DSH gives Rb3InH6 (Fm-3m) a theoretical VBM–CBM gap of 4.39 eV.